Computed values

When the reaction Si-H* + GaMe3 → Si-GaMe2* + CH4 (ligand exchange on a hydrogen-ended surface) on Si(100)-(2×1), with one H on each dimer atom (1.18 nm² cell) is calculated with ωB97M-V//r²SCAN+rVV10 (remark: not checked against measurements), the Ea from the adsorbed state is 1.37 eV, the apparent activation energy (TS relative to the separated reactants) is 0.89 eV, the reverse barrier height with respect to the products in their adsorbed state is 1.96 eV and the overall energy barrier including desorption (largest rise from any state to a later one) is 1.37 eV. We ran ωB97M-V//r²SCAN+rVV10 on the reaction O-AlMeCl* + H2O → O-AlCl(OH)* + CH4 (co-reactant's ligand exchange; following O-H* + AlMe2Cl → O-AlMeCl* + CH4; the grafted Al is bonded to one O and one OH of the surface) on α-cristobalite SiO2(101) with 4.9 single silanols per nm² (1.63 nm² cell) (remark: r2SCAN+rVV10 missed its lab check on barriers) and found that its Ea from the adsorbed state is 1.35 eV, its apparent activation energy (TS relative to the separated reactants) is 0.31 eV and its reverse barrier height with respect to the products in their adsorbed state is 1.89 eV.